Simulation summary

[r²SCAN] Ba2CP2Br2 in C2/m, no. 12 (remark: doubtful): mean electron effective mass = 4.12 m_e
[HSE12s] ordered In0.625Ga0.375Te0.5Se0.5 in Cm, no. 8, 2D sheet, 2 layers thick: mean electron effective mass = 0.29 m_e
[r2SCAN+D4] chlorothiodithiazyl chloride in P21, no. 4: mean electron effective mass = 1.27 m_e
[r²SCAN] InGa4BAs6 in Pm, no. 6 (remark: doubtful: the gap is so narrow that the bands may be inverted): mean electron effective mass = 0.06 m_e
[HSE06] orthorhombic silver gallium diselenide: mean electron effective mass = 0.12 m_e
[r²SCAN] barium metaniobate in Pbam, no. 55: mean electron effective mass = 1.01 m_e
[LDA] ZnHfO3 in R-3, no. 148: mean electron effective mass = 0.41 m_e
[optB88-vdW] ε-InSe in P-6m2, sheet, 2 layers: mean electron effective mass = 0.15 m_e
[GGA-PBEsol] KAgReBr6 in P312, no. 149: mean electron effective mass = 1.14 m_e
[WC] ordered Pb2SnTe2.5Se0.5 in C2/m, no. 12 (remark: doubtful): mean electron effective mass = 0.12 m_e
[r2SCAN+rVV10] scandium orthoniobate in C2/m, no. 12: mean electron effective mass = 1.02 m_e
[HSE06] SnSeO5 in C2/c, no. 15: mean electron effective mass = 0.42 m_e
[r2SCAN+D3(BJ)] USb2O6 in C2/m, no. 12 (remark: doubtful: the result may have an error that comes from the set-up or the analysis): mean electron effective mass = 6.99 m_e
[r2SCAN+D3(BJ)] ordered Hf0.75Zr0.25S0.5Se1.5 in Pm, no. 6, 2D sheet, 1L (remark: doubtful): mean electron effective mass = 0.41 m_e
[GGA-PBEsol] ordered MgAl1.5Ga0.5O4 in Cm, no. 8: mean electron effective mass = 0.34 m_e
[vdW-DF-C09] PbAl2TiO6 in C2/c: mean electron effective mass = 1.51 m_e